At the HSE06 level, the orthorhombic Ti2N2S(010) surface (space group Cmc2_1) (5.9 Å thick layer) shows a mean nearest-neighbour (NN) spacing of 1.893 Å, a distance between the top and bottom atomic planes of the slab of 4.952 Å and a shortest interatomic distance of 1.720 Å. According to HSE06, the (010) surface of Sc3Ga2N5 (space group Immm) (8.9 Å film) has a mean nearest-neighbour (NN) spacing of 2.138 Å, a distance between the top and bottom atomic planes of the slab of 6.727 Å and a shortest interatomic distance of 2.100 Å. At the r2SCAN level, the tetragonal VWRu(100) surface (space group P4/nmm) (7.6 Å thick layer) shows a mean nearest-neighbour (NN) spacing of 2.470 Å, a distance between the top and bottom atomic planes of the slab of 5.938 Å and a shortest interatomic distance of 2.293 Å. At the HSE06 level, the orthorhombic SrCa2Te3(010) surface (space group Immm) (16.1 Å thick layer) shows a mean nearest-neighbour (NN) spacing of 3.190 Å, a distance between the top and bottom atomic planes of the slab of 13.21 Å and a shortest interatomic distance of 3.124 Å. According to r²SCAN+D3(BJ), a free-standing 2D crystal of monoclinic Bi2Sb4Se3Te6 (space group Cm) (1 layer thick) has a mean nearest-neighbour (NN) spacing of 2.989 Å, a thickness between the outermost atoms of 7.158 Å, a cell parameter a of 4.218 Å and a lattice constant b of 21.95 Å. According to r2SCAN, the hexagonal Ca3IrIn3Ge2(10-10) surface (space group P-62m) (12.6 Å thick layer) has a mean nearest-neighbour (NN) spacing of 2.862 Å, a distance between the top and bottom atomic planes of the slab of 11.50 Å and a shortest interatomic distance of 2.763 Å. At the r2SCAN level, the rhombohedral Co3Zn2Ge2(0001) surface (space group R-3m) (6.4 Å thick layer) shows a mean nearest-neighbour (NN) spacing of 2.360 Å, a distance between the top and bottom atomic planes of the slab of 4.892 Å and a shortest interatomic distance of 2.296 Å. At the r2SCAN level, the orthorhombic CrRu3(100) surface (space group Pmmn) (8.4 Å thick layer) shows a mean nearest-neighbour (NN) spacing of 2.447 Å, a distance between the top and bottom atomic planes of the slab of 6.213 Å and a shortest interatomic distance of 2.404 Å. At the PBEsol level, a (010)-oriented film of Ta5Sn (≈14-Å-thick layer, film plane {110} in the underlying cubic frame, outermost Ta exchanged for W) shows a mean nearest-neighbour (NN) spacing of 2.759 Å, a thickness between the outermost atoms of 11.36 Å and a nearest-neighbor distance between a substituted site and the rest of the film of 2.664 Å. At the r2SCAN level, the tetragonal Ti2Al3(100) surface (space group I4/mmm) (8.3 Å thick layer) shows a mean nearest-neighbour (NN) spacing of 2.716 Å, a distance between the top and bottom atomic planes of the slab of 6.769 Å and a shortest interatomic distance of 2.620 Å. According to PBEsol, the orthorhombic La5PAs4(100) surface (space group Immm) (6.5 Å thick layer) has a mean nearest-neighbour (NN) spacing of 2.969 Å, a distance between the top and bottom atomic planes of the slab of 4.261 Å and a shortest interatomic distance of 2.899 Å. According to PBEsol, the (110) surface of Fe3RhCo2 (space group P4/mmm) (8.1 Å film) has a mean nearest-neighbour (NN) spacing of 2.398 Å, a distance between the top and bottom atomic planes of the slab of 6.134 Å and a shortest interatomic distance of 2.313 Å.